{"compound": "Ta₂SnS₂Se₄", "space_group": "P3m1", "method": "DFT (LDA)", "volume per atom [Å^3/atom]": 21.7}
{"compound": "La2Au6Al", "space_group": "P-3m1", "method": "MACE-MPA-0 (machine-learned potential)", "G_H [GPa]": 14.80, "modulus of elasticity (Hill average) [GPa]": 41.86, "C11 [GPa]": 99.93, "C12 [GPa]": 63.14, "C13 [GPa]": 74.15, "C33 [GPa]": 112.3}
{"compound": "Ba₂SrIn₂As₄", "space_group": "C2/m", "system": "+1.6% biaxial strain in the (001) plane", "method": "TPSS", "calculated E_g (direct) [eV]": 0.228}
{"compound": "Fe₅Ge", "space_group": "Cmmm", "method": "DFT (LDA)", "remark": "doubtful: it includes the strain energy of another functional's geometry", "heat of formation [eV atom⁻¹]": 0.02}
{"compound": "Cd₂SiGeP₃Bi", "space_group": "P1", "method": "DFT-r2SCAN", "average electron effective mass [m_0]": 0.09}
{"compound": "Pb₃CdS₂Se₂", "space_group": "R3m", "method": "vdW-DF-cx", "remark": "doubtful", "average electron effective mass [m_0]": 0.15}
{"compound": "Na₄Ga₄As₃P", "space_group": "P1", "method": "DFT-PBEsol", "calculated band gap [eV]": 0.18}
{"compound": "lanthanum ferrite", "space_group": "P4/mbm", "method": "DFT-r2SCAN", "cell length a [Å]": 5.510, "unit-cell parameter c [Å]": 3.972, "calculated density [g/cm³]": 6.687, "average nearest-neighbor distance [Å]": 2.092, "minimum nearest-neighbour distance for Fe [Å]": 1.986, "observed": "LaFeO3 (orthorhombic, Pnma): density = 6.63 g/cm³"}